First-principles data

| Formula | Space group | Case | Theory | Remark | Result | measured |
|---|---|---|---|---|---|---|
| Sc5Sn3 | P63/mcm | - | TPSS | - | mean density of states in a window of roughly ±0.4 eV centred on EF 0.766 states/eV per atom | - |
| Sc3Ni2Cu | P-3m1 | (0001) in-plane biaxial strain of -2.4%, no out-of-plane cell relaxation | DFT (r2SCAN) | - | mean density of states in a window of roughly ±0.4 eV centred on EF 0.636 states/eV per atom; strain energy Es 15.56 meV atom⁻¹; average of the two in-plane principal stresses (tension taken as positive) -6.831 GPa | - |
| TaRuFeTl | F-43m | - | optB88-vdW | - | bulk elastic modulus 206 GPa | - |
| SrAg2BiF8 | P-1 | - | DFT-PBEsol | - | mean density of states in a window of roughly ±0.4 eV centred on EF 0.477 states/eV per atom | - |
| CaNiCl6 | R-3 | - | r2SCAN+rVV10 | - | electron effective mass m* 3.08 m_0 | - |
| Ba3ScO | Pm-3m | - | WC | - | E_form -0.9 eV per atom | - |
| TiHf2S3Se3 | R3 | - | r2SCAN+rVV10 | - | E_form -1.6 eV per atom | - |
| chalcopyrite CuAlSe2 | I-42d | +1% uniaxial strain along [001] | DFT-PBEsol | - | hole conductivity effective mass (directional harmonic mean) 0.322 m_0; strain energy Es 0.326 meV atom⁻¹; uniaxial stress σ (positive in tension) 0.516 GPa | - |
| SrSnO3 | Imma | biaxial ε∥ = -1%, (100) plane | DFT (r2SCAN) | - | calculated Eg 2.7 eV | unstrained SrSnO3 (orthorhombic perovskite, Pnma): band gap = 4.27 eV (indirect) |
| NbW2Pt2Al4 | C222 | pressure: 8 GPa | optB86b-vdW | doubtful: the average over energy may be far from the value at the Fermi level itself, and can even change the other way | mean density of states in a window of roughly ±0.2 eV centred on EF 0.676 states/eV per atom | - |
| NbPt2Ni | I4/mmm | - | GAM | - | bulk elastic modulus 214 GPa | - |
| GaAl4BP6 | Cm | uniaxially strained by +1% along [010] | hybrid DFT (HSE06) | - | calculated Eg 1.8 eV | - |